Q: What does r²SCAN give for tetragonal LiCo2Ni5 (space group No. 123)?
A: The mean energy of a set of vacancies is 1.51 eV.

Task: estimate the r²SCAN result for O in an interstitial position (O_i) in orthorhombic Pt5In (space group No. 65).
Answer: binding energy of one added O atom -0.99 eV, volume that one added O atom takes up 12.5 Å³ and change of the cell's net moment with one O atom added 0.00 μB

Task: estimate the r2SCANh result for monoclinic Mg16Sn16SbP31 (space group No. 5).
Answer: net magnetic moment 0.00 μB/atom

Q: What does the study of a defect (r2SCAN, against HSE06's band edges) give for Mg in an interstitial position (Mg_i) in cubic Zr3SnO8 (space group No. 215)?
A: The defect's formation energy in mid-gap, under the growth that favours it is 2.96 eV and the interstitial's formation energy in mid-gap, from its element is -0.22 eV.

Task: estimate the HSE06 result for orthorhombic La2TiO5 (space group No. 63).
Answer: formation energy -3.51 eV/atom

Task: estimate the r2SCANh result for Li2VSiO5 (space group P4/nmm) (remark: the magnetic order is undecided).
Answer: net magnetic moment 0.00 μB/atom

Q: What does r²SCAN give for rhombohedral cobalt titanium trioxide (space group No. 155)?
A: The net magnetic moment is 0.00 μB/atom.

Q: What does r2SCANh give for Ba15MgZr12Ti4O48 (space group Cm)?
A: The volume is 14.2 Å³/atom.

Q: What does r²SCAN give for monoclinic Ga4SiO8 (space group No. 12)?
A: The bulk modulus is 186 GPa.

Q: What does r2SCAN+rVV10 give for the orthorhombic CuCdAlTe3 (100) surface (space group No. 20)?
A: The surface energy is 0.53 J/m2.

Task: estimate the r²SCAN result for hexagonal Zr5PdSb3 (space group No. 193) (nonmagnetic calculation).
Answer: volume 21.2 Å³/atom

Task: estimate the r²SCAN result for monoclinic NaAg2CuTe2 (space group No. 12).
Answer: volume 24.4 Å³/atom

Task: estimate the r2SCAN+rVV10 result for the (110) surface of InGaAs2 (space group I-42d).
Answer: surface energy 0.76 J/m2

Task: estimate the r2SCAN+rVV10 result for a neutral S-site vacancy (V_S) in monoclinic Bi4Sb2S9 (space group No. 15) (S-rich growth conditions).
Answer: formation energy 1.48 eV

Q: What does r2SCAN+rVV10 give for monoclinic CdSnAsP (space group No. 9)?
A: The formation energy is -0.17 eV/atom.

Q: What does r²SCAN give for the tetragonal TbAu2Al2 (113) surface (space group No. 129)?
A: The surface energy is 1.36 J/m2.